r2SCAN predicts that Cs3Na2LaF9 (P-3m1) has a main component Vzz of the EFG tensor at Na of -0.14 ×10²¹ V/m², a ηQ(Na) of 0.64, an absolute value of the nuclear quadrupole coupling constant of sodium of 0.350 MHz, a highest NQR transition frequency for Na of 0.187 MHz, a main component Vzz of the EFG tensor at La of -6.18 ×10²¹ V/m² and a ηQ(La) of 0.33.